According to r2SCAN ΔSCF on r2SCAN+rVV10 geometries, a surface W atom (bonded to 10 W, and to N of the adsorbate; level with the adsorbate-free surface's top heavy atom) beside the adsorbed product of the step aniline → NHPh* + H* (aniline dissociates at a bond to H) on adsorbate-free W(110) (coverage 0.88 per nm²) (remark: its lab check passed, but had no case like this; the product may have lower forms) has a core-level W 4f7/2 binding energy (from the Fermi level, calibrated to one measured line) of 31.38 eV, a core-level W 4f7/2 binding-energy shift (relative to the substrate's own line) of -0.01 eV, an initial-state part of the W 4f7/2 shift (relative to the substrate's own line) of 0.11 eV and a final-state (screening) part of the W 4f7/2 shift (relative to the substrate's own line) of -0.12 eV.